First-principles data

HSE06 (relaxed in HSE06) run on hydrogen interstitial (H_i) in a-InGaZnO4 quenched at a rate of 270 K/ps, sample mean, E_F at the conduction-band edge, referenced to ½H2 (remark: a learned potential made the glass; not checked against measurements) finished: E_form (q = +1, most stable site) = -1.10 eV, formation energy at the energetically preferred site for net charge -1, taking only the hydride form for the -1 state = 0.51 eV